First-principles data

Formula; Symmetry; Case; Method; Remark; Result
GeSi2N4; R-3, #148; (11-20) surface; r²SCAN; -; surface energy 2.47 J/m2
Cs2AgTaTe4; Fddd, #70; -; r²SCAN; -; net magnetic moment 0.00 μB/atom
Nb4Co3NiSn4; P-43m; (100) surface, no spin; r²SCAN; -; work function 4.18 eV
beta-V2O5; -; -; r²SCAN+rVV10; no self-trapped carrier was found; "electron self-trapping energy 0.00 eV; self-trapping energy of an electron on a metal or metalloid 0.00 eV"
Lu7NiPt16Cu8; I4/mmm, #139; -; r²SCAN; -; "largest atomic moment 1.22 μB; magnetisation 0.00 T; size of the spin polarisation at Fermi level 0.00 %; lead of parallel spins over the best other order -13.3 meV per magnetic atom"
La5Al3Ti3O18; P-1, #2; (011) surface; r²SCAN; -; surface energy 1.25 J/m2
Cu2GaAlTe4; I-4, #82; (102) surface; r²SCAN; -; surface energy 0.43 J/m2
Li2Mg3Ge2Se8; P21, #4; -; HSE06; -; theoretical band gap 2.24 eV
CaInN; P63mc, #186; -; r²SCAN+rVV10; -; volume 18.4 Å³/atom
Al3GeSe2; P31m; -; r²SCAN; -; net magnetic moment 0.00 μB/atom
Cr2Si9C9P4; R3m, #160; -; r²SCAN; -; net magnetic moment 0.00 μB/atom
Tl4SiCS6; P-1, #2; (10-3) surface; r²SCAN+rVV10; perhaps lowered by a distortion; surface energy 0.22 J/m2